Computed values

* NaMn6O12P in I41/acd: r²SCAN+U magnetic moment 1.20 μB per atom
* RbN in C2/m: r2SCAN meta-GGA magnetic moment 0.00 μB per atom
* Zn2SiO4 in Fd-3m: r2SCAN meta-GGA magnetic moment 0.00 μB per atom
* RuNb2O6 in P42/mnm: r2SCAN meta-GGA magnetic moment 0.00 μB per atom
* Be19N12S in P63/mmc: r2SCAN meta-GGA magnetic moment 0.00 μB per atom
* VRuO4 in I41md: r²SCAN+U magnetic moment 0.17 μB per atom
* LiBH4 in Pnma: r2SCAN meta-GGA magnetic moment 0.00 μB per atom
* AlGe3N5 in P63/m: r2SCAN meta-GGA magnetic moment 0.00 μB per atom
* SnMgSb2 in R3m: r²SCAN+rVV10 magnetic moment 0.00 μB per atom
* Cr2SnBi4 in P21/m: r²SCAN+rVV10 magnetic moment 0.01 μB per atom
* VBi2O4 in I4/mmm: r²SCAN+U+rVV10 magnetic moment 0.00 μB per atom
* AlGaScFeN4 in P3m1: r2SCAN meta-GGA (remark: the magnetic order is undecided) magnetic moment 0.00 μB per atom